First-principles data

With r2SCAN meta-GGA, we obtain for Rh on Zr's site in monoclinic ZrO2 (P21/c) (charge -1, atom: Zr with 7 O at 2.06 to 2.30 Å, 3.6 Å from the defect) a ground-state Bader charge of Zr of 2.65 e and a Δq_Bader(Zr) relative to the pristine bulk of -0.01 e.